Computed values

Within DFT-HSE06, the (100) surface of ScRu2Ga2 (P4/mbm) (14.1 Å film) is found to have a density of states within about 0.2 eV of the Fermi level of 0.275 states/eV per atom. a (100)-oriented intermetallic MgCu5 surface (C2/m, No. 12) (3.9 Å thin film) was studied in DFT-r2SCAN, where its density of states within about 0.2 eV of the Fermi level equals 0.314 states/eV per atom. The (010) face of zirconium vanadium nitride (Zr2VN3) (Immm, No. 71) (6.7 Å thin film) was studied in DFT-r2SCAN, where its density of states within about 0.2 eV of the Fermi level equals 0.345 states/eV per atom, its spin polarisation near the Fermi level equals 33.60 % and its largest spin moment on one atom equals 1.826 μB. Within AM05, the (100) surface of SrPd2Si2 (I4/mmm) (8.5 Å film) is found to have a density of states within about 0.2 eV of the Fermi level of 0.635 states/eV per atom. Within r2SCAN+SOC, Ti4TaRu5 (P4/mmm) (remark: doubtful) is found to have a density of states within about 0.2 eV of the Fermi level of 0.405 states/eV per atom. tantalum ruthenium germanide (TaRuGe) (P-6m2, No. 187) was studied in DFT-r2SCAN, where its density of states within about 0.2 eV of the Fermi level equals 0.462 states/eV per atom and its mean Fermi velocity equals 6.278 10⁵ m/s. barium lanthanum oxide (Ba3LaO4) (I4/mmm, No. 139) was studied in N12, where its density of states within about 0.2 eV of the Fermi level equals 0.292 states/eV per atom. intermetallic LaRhSn2 (Cmcm, No. 63) was studied in rev-vdW-DF2, where its density of states within about 0.2 eV of the Fermi level equals 0.469 states/eV per atom. Within DFT-r2SCAN, the (100) surface of BaPd2InGe (P4/nmm) (4.5 Å film) is found to have a density of states within about 0.2 eV of the Fermi level of 0.423 states/eV per atom. a (110)-oriented intermetallic VRuCoGa surface (P4mm, No. 99) (6.3 Å thin film) was studied in DFT-r2SCAN (remark: doubtful), where its density of states within about 0.2 eV of the Fermi level equals 0.586 states/eV per atom, its spin polarisation near the Fermi level equals -24.00 % and its largest spin moment on one atom equals 1.093 μB. The (100) face of hafnium titanium carbide (Hf4TiC5) (I4/m, No. 87) (3.6 Å thin film) was studied in rev-vdW-DF2 (remark: doubtful), where its density of states within about 0.2 eV of the Fermi level equals 0.363 states/eV per atom. Within DFT-HSE06, Ti2NbSn (Ama2) is found to have a density of states within about 0.2 eV of the Fermi level of 1.019 states/eV per atom. The (110) face of hafnium zirconium titanium nitride (HfZrTi2N4) (P4mm, No. 99) (6.6 Å thin film) was studied in DFT-PBEsol, where its density of states within about 0.2 eV of the Fermi level equals 0.366 states/eV per atom. Within DFT-PBEsol, a (110) film of intermetallic MgCo3Al2 (≈8-Å-thick layer) is found to have a density of states within about 0.2 eV of the Fermi level of 1.135 states/eV per atom, a spin polarisation near the Fermi level of -61.10 % and a largest spin moment on one atom of 0.863 μB. cobalt antimonide (Co2Sb3) (R-3c, No. 167) was studied in DFT (LDA), where its density of states within about 0.2 eV of the Fermi level equals 0.818 states/eV per atom. The (100) face of zirconium nickel germanide (ZrNiGe) (Pnma, No. 62) (13.0 Å thin film) was studied in GAM, where its density of states within about 0.2 eV of the Fermi level equals 0.608 states/eV per atom.